With r²SCAN, we obtain for Zr2PtAuAl2 (P-6m2) a V<sub>zz</sub> at the Au nucleus of 20.5 ×10²¹ V/m², an electric field gradient asymmetry η at the gold nucleus of 0.00, an absolute value of the nuclear quadrupole coupling constant of gold of 271 MHz and a max. NQR freq. (Au) of 135 MHz.
Calculations on Ca<sub>2</sub>FeAlPO<sub>3</sub> (P4/nmm, no. 129) with r²SCAN yield a V<sub>zz</sub> at the Al nucleus of 1.37 ×10²¹ V/m², an absolute value of the nuclear quadrupole coupling constant of aluminum of 4.86 MHz and a max. NQR freq. (Al) of 1.46 MHz.
With r²SCAN, we obtain for PtAuIn<sub>2</sub> (P-3m1, no. 164) a V<sub>zz</sub> at the Pt nucleus of -25.6 ×10²¹ V/m², an electric field gradient asymmetry η at the platinum nucleus of 0.00, a V<sub>zz</sub> at the Au nucleus of -38.8 ×10²¹ V/m², an electric field gradient asymmetry η at the gold nucleus of 0.00, an absolute value of the nuclear quadrupole coupling constant of gold of 513 MHz and a max. NQR freq. (Au) of 256 MHz.
With r²SCAN, we obtain for the 193Ir Mössbauer parameters of Cr<sub>2</sub>Ni<sub>5</sub>Ir<sub>2</sub> (P-1, no. 2) a QS(Ir) of 1.15 mm/s, a V<sub>zz</sub> at the Ir nucleus of 7.07 ×10²¹ V/m² and an electric field gradient asymmetry η at the iridium nucleus of 0.56.